DFT results

crystal; system; method; remark; quadrupole coupling C_Q of ¹⁷O [MHz]
InGaZnO4 (amorphous, low density, 5.53 g/cm³); O atom (bonded to 3 In and 1 Zn at 1.98 to 2.27 Å), defect-free, melt-quenched sample 5; HSE06 on r2SCAN geometries; "such values missed their lab check; a learned potential made the glass; the sign means little, as η is near 1"; 2.21